First-principles data

| compound | space group | method | formation energy [eV per atom] |
|---|---|---|---|
| Cd3AlO4 | I-42m | DFT-r2SCAN | -1.7 |